{"formula": "CsNiAcF6", "sg": "Imma", "xc": "r2SCAN+U", "average Bader volume per Cs atom [Å³]": 35.8, "average Bader volume per Ni atom [Å³]": 9.2, "average Bader volume per Ac atom [Å³]": 21.9, "average Bader volume per F atom [Å³]": 15.7}
{"formula": "orthorhombic NaPbBi", "sg": "Cmc2_1, no. 36", "xc": "r2SCAN+rVV10", "wavelength of the reflectance dip [nm]": 620, "reflectance at the dip [%]": 53}
{"formula": "monoclinic Sc3Mg2Ga4", "sg": "C2/m, no. 12", "xc": "r²SCAN", "ε_1 at 633 nm": 0.61, "imaginary part of the dielectric constant at a wavelength of 633 nm": 19}
{"formula": "Fr4MnSb2Cl12", "sg": "R-3m", "xc": "r2SCAN+U+rVV10", "average Bader volume per Fr atom [Å³]": 41.4, "average Bader volume per Mn atom [Å³]": 11.1, "average Bader volume per Sb atom [Å³]": 18.6, "average Bader volume per Cl atom [Å³]": 31.9}